{"formula": "Mn2BiSrO6", "sg": "Cm, #8", "xc": "r2SCAN+U", "saturation magnetisation μ_0M_s [T]": 0.70, "spin polarization at the Fermi level [%]": 100}
{"formula": "PbTcO4F", "sg": "C2/m", "xc": "r2SCAN+rVV10", "E_form [eV per atom]": -1.71}